PW91 predicts that Ba₂TiTaO₆ (P4/mmm, no. 123) has a density of states within about 0.2 eV of the Fermi level of 0.230 states/eV per atom. r²SCAN+D3(BJ) gives W₃ReS₄Se₄ (P3m1, no. 156) (+2% biaxial strain in the (0001) plane) a volume of 19.7 Å³ per atom. PET-OMat-S (machine-learned potential) gives ordered W₀.₂₅Mo₀.₇₅ (P2/m, no. 10) (+1.5% uniaxial strain along [100]) an energy relative to the unstrained cell of 2.919 meV/atom and a uniaxial stress, positive in tension of 3.855 GPa. MACE-MPA-0 (machine-learned potential) gives HgZnC2O6 (R-3) (remark: without LO-TO splitting) a highest zone-center phonon frequency of 1333 cm⁻¹.